{"compound": "Li5CuO4", "space_group": "C2/m, no. 12", "system": "neutral Li vacancy (site 2 of 3), 40-atom simulation cell", "method": "vdW-DF-cx", "net spin moment of the cell [μB]": 1, "largest spin moment on one atom [μB]": 0.151}
{"compound": "Bi4V2O11", "space_group": "P-1, no. 2", "system": "neutral antisite vanadium on the Bi sublattice (site 2 of 2), 34-atom simulation cell", "method": "PBEsol", "net spin moment of the cell [μB]": 2}
{"compound": "stannite-type Cu2HgSiTe4", "system": "Hf-on-Hg substitution, sublattice concentration 1/5", "method": "PBEsol", "remark": "doubtful", "net spin moment of the cell [μB]": 0.500, "largest spin moment on one atom [μB]": 0.216}
{"compound": "ordered W0.5Mo0.5S0.5Te1.5", "space_group": "P3m1, no. 156", "system": "P-on-S substitution (next to 3 Mo), sublattice concentration 1/6", "method": "r2SCAN0", "remark": "doubtful", "net spin moment of the cell [μB]": 0.500, "largest spin moment on one atom [μB]": 0.119}
{"compound": "SrGeBr4", "space_group": "C2, no. 5", "system": "Ga-on-Ge substitution, sublattice concentration 1/6", "method": "rVV10", "net spin moment of the cell [μB]": 1, "largest spin moment on one atom [μB]": 0.311}
{"compound": "CsBiNb2O7", "space_group": "Pmc21", "system": "P substituting for O (site 4 of 4), 1 in 28", "method": "r2SCAN", "net spin moment of the cell [μB]": 1, "largest spin moment on one atom [μB]": 0.423}
{"compound": "Sr2ZnTe2F2", "space_group": "P-4m2, no. 115", "system": "Co-on-Zn substitution, sublattice concentration 1/4", "method": "LDA+U", "net spin moment of the cell [μB]": 3, "largest spin moment on one atom [μB]": 2.413}
{"compound": "silicon dioxide (SiO2)", "space_group": "C2/c, no. 15", "system": "Br-on-O substitution (site 1 of 3), x_Br = 2.78%", "method": "r2SCAN+rVV10", "net spin moment of the cell [μB]": 1, "largest spin moment on one atom [μB]": 0.139}
{"compound": "Pb4AsI5", "space_group": "P-1, no. 2", "system": "neutral Pb vacancy (next to 1 As and 5 I), 30-atom simulation cell", "method": "PBEsol", "remark": "doubtful", "net spin moment of the cell [μB]": 0.448, "largest spin moment on one atom [μB]": 0.136}
{"compound": "silicon-I", "system": "substitutional Co atom, sublattice concentration 1/32", "method": "EV93", "net spin moment of the cell [μB]": 0.998, "largest spin moment on one atom [μB]": 0.684}
{"compound": "Ca2OsInO6", "space_group": "P21/c", "system": "neutral O vacancy (next to 1 Os), 40-atom cell", "method": "LDA", "remark": "not the ground state", "net spin moment of the cell [μB]": 11.93, "largest spin moment on one atom [μB]": 1.903}
{"compound": "K3H2GeNO3", "space_group": "P-1, no. 2", "system": "Ga-on-Ge substitution, sublattice concentration 1/4", "method": "PBEsol", "net spin moment of the cell [μB]": 1, "largest spin moment on one atom [μB]": 0.430}
{"compound": "fergusonite gadolinium niobate", "system": "Ag-on-Nb substitution, sublattice concentration 1/4", "method": "PBEsol", "net spin moment of the cell [μB]": 28, "largest spin moment on one atom [μB]": 6.850}
{"compound": "CuCNS", "space_group": "P63mc", "system": "Be substituting for Cu, 1 in 8", "method": "r2SCAN", "remark": "doubtful: the moment doesn't fit the electron count, so bands are partly filled on this k-mesh", "net spin moment of the cell [μB]": 0.628, "largest spin moment on one atom [μB]": 0.062}
{"compound": "delafossite silver aluminum oxide", "space_group": "R-3m, no. 166", "system": "Ru-on-Al substitution, sublattice concentration 1/7", "method": "TASK", "net spin moment of the cell [μB]": 1, "largest spin moment on one atom [μB]": 0.886}
{"compound": "NiC4N2H8O4", "space_group": "C2/m, no. 12", "system": "Cl-on-O substitution, sublattice concentration 1/8", "method": "SCAN+rVV10", "net spin moment of the cell [μB]": 5, "largest spin moment on one atom [μB]": 1.666}